First-principles data

Crystal  Symmetry  Case  Theory  Remark  WF [eV]
CaRhSiN  P4/nmm  (100) surface, 3.9 Å film  PBEsol  doubtful  3.57
orthorhombic PdPt₄Zr(010)  Cmcm  5.9 Å slab  r2SCAN  -  4.72
monoclinic ordered In₀.₆Al₀.₄P(010)  C2/m  5.6 Å slab  HSE12+SOC  doubtful: this k-mesh is coarse for a metal  4.73
cubic MoNb(001)  Fd3̄m  12.8 Å slab  optPBE-vdW  -  3.96
cubic Ru₆Nb₂B(111)  Fm3̄m  9.1 Å slab  HSE12  -  4.66
TiVC  I-4m2  (100) surface, 8.2 Å film  r2SCAN+rVV10  -  3.84
In5P4As  R-3m  (11-20) surface, 7.7 Å film  r2SCAN  -  4.88
rhombohedral ZnMn₂C(112̄0)  R3m  5.6 Å slab  HSE06  doubtful  3.99